SiO$_{2}$/4H-SiC stack with (0001) and (000-1) interfaces, C atom (bonded to 1 C at 1.37 Å and 2 Si at 1.78 Å; bonded to the added C; 5.9 Å into the 4H-SiC from the interface at the Si face (0001) of 4H-SiC) at interstitial C (charge 0; spin moment 2 μB; 6.8 Å into the 4H-SiC from the interface at the Si face (0001) of 4H-SiC) in a stack; HSE06 (remark: one small model of the interface); ground-state C partial charge from intrinsic atomic orbitals -0.65 e